First-principles data

Calculations on Au2Cu3 in Fdd2 with DFT-r2SCAN yield a ρ of 13.76 g cm⁻³, an average nearest-neighbor distance of 2.550 Å, a lattice parameter a of 8.982 Å, a b of 12.89 Å, a c lattice constant of 4.873 Å and a smallest separation between any gold atom and another atom of 2.604 Å.
With DFT-r2SCAN, we obtain for AgNi2Mg6 in P-3m1, no. 164 a ρ of 3.994 g cm⁻³, an average nearest-neighbor distance of 2.687 Å, a lattice parameter a of 4.572 Å, a c lattice constant of 8.522 Å and a Ni-site bond length averaged over the 14 nearest neighbours of 2.992 Å.
Calculations on TlVBr6 in F-43m with DFT-HSE06 yield a ρ of 4.356 g cm⁻³, an average nearest-neighbor distance of 2.573 Å, a lattice parameter a of 10.39 Å and a Tl-site bond length averaged over the 12 nearest neighbours of 3.676 Å.
Calculations on Ga3In3Sb5As in Pm, no. 6 with DFT-HSE06 yield a ρ of 5.275 g cm⁻³, an average nearest-neighbor distance of 2.644 Å, a lattice parameter a of 7.634 Å, a b of 13.36 Å, a c lattice constant of 7.637 Å and a β (conventional cell) of 90.83 degrees.
Calculations on SnFe6Si in P4/mmm, no. 123 (spins antiparallel between neighbouring (100) planes) with DFT-PBEsol yield a ρ of 8.635 g cm⁻³ and an average nearest-neighbor distance of 2.414 Å.
With DFT-r2SCAN, we obtain for VTiB6 in Cm, no. 8 a ρ of 4.211 g cm⁻³, an average nearest-neighbor distance of 1.871 Å, a lattice parameter a of 7.775 Å, a b of 2.992 Å, a c lattice constant of 5.914 Å and a β (conventional cell) of 110.2 degrees.
With DFT-HSE06, we obtain for InAlCu2O4 in R-3m, no. 166 a ρ of 5.842 g cm⁻³, an average nearest-neighbor distance of 1.901 Å, a lattice parameter a of 3.078 Å, a c lattice constant of 69.19 Å and an Al-site bond length averaged over the 6 nearest neighbours of 1.993 Å.
With DFT-PBEsol, we obtain for Na2In2S3Te in C2 a ρ of 3.659 g cm⁻³, an average nearest-neighbor distance of 2.573 Å, a lattice parameter a of 11.96 Å, a b of 6.567 Å, a c lattice constant of 6.780 Å and a β (conventional cell) of 121.6 degrees.
With DFT-r2SCAN, we obtain for Nb4O5 in I4/m a ρ of 7.566 g cm⁻³, an average nearest-neighbor distance of 2.163 Å, a lattice parameter a of 6.816 Å, a c lattice constant of 4.267 Å and an avg. 1NN shell distance (O site) of 2.187 Å.
When Al2Si2O7 (metakaolinite) is measured, the density is 2.6 g/cm³ (298 K). Calculations on Al2Si2O7 in Fd-3m, no. 227 with DFT-r2SCAN yield a ρ of 4.062 g cm⁻³, an average nearest-neighbor distance of 1.798 Å, a lattice parameter a of 8.989 Å and an Al-site bond length averaged over the 2 nearest neighbours of 1.946 Å.
Calculations on In2Zn12ZrHf in I4/mmm, no. 139 with DFT-r2SCAN yield a ρ of 8.028 g cm⁻³, an average nearest-neighbor distance of 2.812 Å, a lattice parameter a of 5.652 Å, a c lattice constant of 16.62 Å and a Zn-site bond length averaged over the 12 nearest neighbours of 2.864 Å.
Calculations on PtNi8CuSn2 in P3m1 with DFT-r2SCAN yield a ρ of 10.74 g cm⁻³, an average nearest-neighbor distance of 2.485 Å, a lattice parameter a of 4.119 Å, a c lattice constant of 10.16 Å and a Pt-site bond length averaged over the 8 nearest neighbours of 2.514 Å.
With DFT-r2SCAN, we obtain for B3AlSb4 in Amm2, no. 38 a ρ of 5.393 g cm⁻³, an average nearest-neighbor distance of 2.341 Å, a lattice parameter a of 3.871 Å, a b of 7.827 Å, a c lattice constant of 11.11 Å and a B-site bond length averaged over the 4 nearest neighbours of 2.348 Å.
Calculations on Sc4C3 in I-43d, no. 220 ((110) in-plane biaxial strain of -2.4%) with DFT-HSE06 yield a ρ of 3.955 g cm⁻³, an average nearest-neighbor distance of 2.225 Å, a d_min(Sc–first shell) of 2.224 Å, a first-shell Sc bond distance (max.) of 2.260 Å and a strain along the (110) plane normal of 1.749 %.
With DFT-r2SCAN, we obtain for Sc5Bi4S in Immm a ρ of 7.173 g cm⁻³, an average nearest-neighbor distance of 2.882 Å, a lattice parameter a of 4.101 Å, a b of 5.911 Å, a c lattice constant of 20.88 Å and a S-site bond length averaged over the 6 nearest neighbours of 2.801 Å.
In experiments on HfS2 (P-3m1), the density is 6.03 g/cm³ (hexagonal, theoretical density) and a = 3.635, c = 5.837 Å (octahedral coordination). Calculations on 1T-HfS2 in P-3m1 with HSE06+D3 yield a ρ of 5.908 g cm⁻³, an average nearest-neighbor distance of 2.532 Å, a lattice parameter a of 3.616 Å, a c lattice constant of 6.022 Å and a smallest separation between any hafnium atom and another atom of 2.532 Å.
With DFT-r2SCAN, we obtain for Sc2RuAu in Fm-3m a ρ of 9.068 g cm⁻³, an average nearest-neighbor distance of 2.847 Å, a lattice parameter a of 6.574 Å and an Au-site bond length averaged over the 8 nearest neighbours of 2.847 Å.
Calculations on Ba3Zr2O7 in I4/mmm with DFT-r2SCAN yield a ρ of 6.073 g cm⁻³, an average nearest-neighbor distance of 2.264 Å, a lattice parameter a of 4.204 Å, a c lattice constant of 21.85 Å and a Zr-site bond length averaged over the 6 nearest neighbours of 2.105 Å.
Calculations on C3H3ClN2O3 in P2_1/m, no. 11 with HSE06+D3 yield a ρ of 1.781 g cm⁻³, an average nearest-neighbor distance of 1.256 Å, a lattice parameter a of 6.739 Å, a b of 6.250 Å, a c lattice constant of 6.935 Å and a β (conventional cell) of 106.0 degrees.
Calculations on MnCoPtAl in F-43m (+0.5% biaxial strain in the (110) plane) with DFT-PBEsol yield a ρ of 10.74 g cm⁻³, an average nearest-neighbor distance of 2.556 Å, a d_min(Al–first shell) of 2.555 Å, a first-shell Al bond distance (max.) of 2.575 Å and a strain along the (110) plane normal of -0.387 %.
Calculations on TlAgCdS2 in P2/c with DFT-r2SCAN yield a ρ of 6.206 g cm⁻³, an average nearest-neighbor distance of 2.573 Å, a lattice parameter a of 6.964 Å, a b of 5.631 Å, a c lattice constant of 6.920 Å and a β (conventional cell) of 105.5 degrees.
With DFT-PBEsol, we obtain for RuNbLiSi in F-43m, no. 216 a ρ of 7.096 g cm⁻³, an average nearest-neighbor distance of 2.592 Å, a lattice parameter a of 5.985 Å and a Nb-site bond length averaged over the 8 nearest neighbours of 2.592 Å.
When SiP (Cmc21) at ambient pressure is measured, the density is 2.4 g/cm³ (powder). Calculations on SiP in Pnnm, no. 58 (under an applied pressure of 8 GPa) with DFT-r2SCAN yield a ρ of 3.030 g cm⁻³, an average nearest-neighbor distance of 2.270 Å and a P-site bond length averaged over the 3 nearest neighbours of 2.283 Å.
With DFT-r2SCAN, we obtain for La2FeTe in R-3m a ρ of 6.050 g cm⁻³, an average nearest-neighbor distance of 3.130 Å, a lattice parameter a of 4.259 Å, a c lattice constant of 24.18 Å and a Fe-site bond length averaged over the 6 nearest neighbours of 3.080 Å.